Simulation summary

Task: estimate the DFT-PBEsol result for Co2Si (P-62m).
Answer: average DOS within approximately ±0.2 eV of the Fermi level 1.306 states/eV per atom, spin polarization near EF -39.88 % and largest atomic spin magnetic moment 0.602 μB

Q: What does DFT-r2SCAN give for Bi1 Rh1 Se1 (P2₁3) (under 6 GPa pressure)?
A: The median ħω of optical transitions is 2.222 eV.

Task: estimate the HSE12 result for Br2 C18 F10 N2 S2 (P2₁/c) (under 2 GPa pressure).
Answer: calculated Eg 3.23 eV

Task: estimate the BEEF-vdW result for Au3 Cd1 (I4/mmm) (ε_[110] = -1%, uniaxial).
Answer: calculated Eg 0.00 eV

Q: What does DFT (LDA) give for Co3 Ni2 Pd1 Pt2 (Pmmm)?
A: The magnetic moment is 1.01 Bohr magnetons per atom.

Q: What does SevenNet-l3i5 (machine-learned potential) give for Au2 Cd1 Ga1 (P6₃/mmc) (remark: without LO-TO splitting)?
A: The highest optical phonon frequency at Γ is 134 cm^-1.

Task: estimate the DFT-PBEsol result for C4 Hf5 O1 (Immm).
Answer: Debye temperature from elastic constants 532.6 K

Q: What does DFT-r2SCAN give for Ca1 Cu2 Sn2 (P4/nmm)?
A: The E_f is -0.31 eV/atom.

Task: estimate the DFT-PBEsol result for Be1 Cl6 Ge1 K1 Na1 (R3) (under biaxial strain of -1% in the (0001) plane).
Answer: cell volume per atom 27.0 Å^3/atom

Q: What does DFT-r2SCAN give for Mo1 Nb1 (Pm3̄m)?
A: The average DOS within approximately ±0.2 eV of the Fermi level is 0.551 states/eV per atom and the average electron speed at the Fermi level is 8.780 10⁵ m/s.

Task: estimate the DFT-PBEsol result for Ag2 Cu1 In2 Ni1 (P3m1) (under biaxial strain of -1.5% in the (0001) plane).
Answer: average DOS within approximately ±0.2 eV of the Fermi level 0.307 states/eV per atom, strain energy Es 5.129 meV per atom and average in-plane normal stress (+ tensile, − compressive) -3.406 GPa

Task: estimate the r2SCAN0 result for C₅H₁₀N₂O₇P₂ (P1̄) (under 2 GPa pressure).
Answer: calculated lowest direct band-gap energy E_dir 7.266 eV

Q: What does DFT-PBEsol give for Co1 Cu3 Sc4 (P4/mmm)?
A: The magnetic moment is 0.04 Bohr magnetons per atom.

Q: What does DFT-r2SCAN give for Al1 Co7 (Fm3̄m)?
A: The cell volume per atom is 11.1 Å^3/atom.

Task: estimate the DFT-HSE06 result for Cl6 Cs3 Rh1 (R3̄) (remark: doubtful).
Answer: directional harmonic mean hole mass ⟨1/mh*⟩⁻¹ 6.017 m_0

Task: estimate the sX-LDA result for Ag1 Cu1 Ge1 Hg1 S4 (I4̄).
Answer: calculated lowest direct band-gap energy E_dir 1.126 eV

Task: estimate the PBEsol+D3(BJ) result for ordered AlAs₀.₈₇₅Sb₀.₁₂₅ (I4̄2m).
Answer: calculated Eg 1.17 eV

Task: estimate the MACE-MPA-0 (machine-learned potential) result for Fe4Co2PdNi (P4mm) (-1% uniaxial strain along [110]) (remark: doubtful: it relaxed to a cell whose proportions differ from the given one's by over 8%).
Answer: strain energy Es 0.350 meV per atom and uniaxial stress σ (positive in tension) -0.884 GPa

Q: What does DFT (LDA) give for O6 Sr2 Ti1 Zr1 (P2₁/c) (remark: doubtful: it includes the strain energy of another functional's geometry)?
A: The E_f is -3.82 eV/atom.

Task: estimate the DFT-PBEsol result for Hg1 Mg3 Se8 Zn4 (P3m1) (under biaxial strain of -2% in the (0001) plane).
Answer: strain energy Es 6.365 meV per atom and average in-plane normal stress (+ tensile, − compressive) -2.043 GPa

Task: estimate the DFT-HSE06 result for As1 Ga5 In1 Sb5 (P3m1) (remark: doubtful: it includes the strain energy of another functional's geometry).
Answer: E_f -0.27 eV/atom

Q: What does rev-vdW-DF2 give for Cl2 H1 In1 (P2₁/m)?
A: The G_VRH is 3.55 GPa, the Hill-averaged Young's modulus is 9.36 GPa and the VRH Poisson's ratio is 0.318.

Q: What does DFT-r2SCAN give for Re3 Se2 Te4 (P6̄m2)?
A: The average DOS within approximately ±0.2 eV of the Fermi level is 0.502 states/eV per atom, the spin polarization near EF is 68.68 % and the largest atomic spin magnetic moment is 0.888 μB.

Task: estimate the PET-OMAD-S (machine-learned potential) result for Se3 Sn2 Te1 Zn2 (P4mm).
Answer: lowest optical-branch frequency at the BZ center (negative for an imaginary mode) -95.19 cm^-1

Task: estimate the DFT-PBEsol result for In1 N1 V2 (P6₃/mmc).
Answer: E_f -0.73 eV/atom

Q: What does DFT-PBEsol give for NbVPt14 (P-1)?
A: The cell volume per atom is 15.0 Å^3/atom.

Q: What does BEEF-vdW give for Ba2 Hf1 O6 Ta1 (P4/mmm) (+2% equibiaxial strain in (110), other strain components zero)?
A: The calculated Eg is 0.00 eV.

Q: What does PET-OMAD-S (machine-learned potential) give for Ge2 Mo1 (P6₂22) (+1.5% equibiaxial strain in (0001), other strain components zero)?
A: The strain energy Es is 7.568 meV per atom and the average in-plane normal stress (+ tensile, − compressive) is 5.260 GPa.

Task: estimate the DFT-r2SCAN result for Ca2 Ga4 O9 Sr1 (R32) (in the SrCa₂In₄O₉ lattice).
Answer: average nearest-neighbor distance 2.182 Å and mean Ga-site bond distance (CN = 6) 2.137 Å

Q: What does DFT-PBEsol give for Sc2TiO3 (P-3m1)?
A: The average DOS within approximately ±0.2 eV of the Fermi level is 0.458 states/eV per atom.

Q: What does DFT-PBEsol give for Au1 Cu2 Te6 (P3̄1m)?
A: The average DOS within approximately ±0.2 eV of the Fermi level is 0.489 states/eV per atom, the G_VRH is 32.41 GPa, the Hill-averaged Young's modulus is 85.26 GPa, the single-crystal elastic constant C11 is 121.7 GPa, the single-crystal elastic constant C12 is 49.27 GPa and the single-crystal elastic constant C13 is 60.15 GPa.

Q: What does SCAN+rVV10 give for As2 Pd1 U1 (P4/nmm)?
A: The magnetic moment is 0.37 Bohr magnetons per atom.